First-principles data

At the r²SCAN level, Y substituting for Zr (4-fold site) in HfZr3O8 (space group P-42m) (16.7% Y) shows a lattice constant a of 5.138 Å, a lattice constant c of 5.193 Å, a mean distance from the doped site to its 4 nearest neighbours of 2.284 Å and a change in volume per atom of 1.886 %.

At the GGA-PBEsol level, magnesium incorporated on the strontium sublattice in cubic perovskite STO (1 in every 7 substituted) shows a lattice constant a of 3.880 Å, a mean distance from the doped site to its 12 nearest neighbours of 2.714 Å and a change in volume per atom of -0.986 %.

At the rVV10 level, bismuth incorporated on the tellurium sublattice (site 4 of 4) in SnGe4STe4 (space group Cm) (1 in every 12 substituted) shows a lattice constant a of 7.337 Å, a lattice constant b of 4.210 Å, a lattice constant c of 18.89 Å, a mean distance from the doped site to its 3 nearest neighbours of 2.883 Å and a change in volume per atom of 0.504 %.

At the GGA-PBEsol level, the silver cadmium titanium oxide Ag2CdTiO4 (space group P-3m1) shows a lattice constant a of 3.127 Å and a lattice constant c of 12.67 Å.

According to GGA-PBE, Ti4AlGeC2 (space group P-6m2) (-1.2% biaxial strain in the (0001) plane, indexed on the ordered cell) has a lattice constant a of 3.041 Å and a lattice constant c of 13.45 Å.

According to GGA-PBEsol, mercury incorporated on the indium sublattice in intermetallic KInSn (space group F-43m) (1 in every 8 substituted) has a lattice constant a of 7.276 Å, a mean distance from the doped site to its 4 nearest neighbours of 3.143 Å and a change in volume per atom of 0.391 %.

At the GGA-PBEsol level, bismuth incorporated on the germanium sublattice (7-fold site) in platinum germanide Pt3Ge2 (space group Cmcm) (8.33% Bi doping) shows a lattice constant a of 3.489 Å, a lattice constant b of 12.34 Å, a lattice constant c of 7.612 Å, a mean distance from the doped site to its 7 nearest neighbours of 2.728 Å and a change in volume per atom of 2.484 %.

At the GGA-PBEsol level, Ga3AlN4 (space group Pm) shows a lattice constant a of 5.141 Å, a lattice constant b of 3.164 Å and a lattice constant c of 5.477 Å.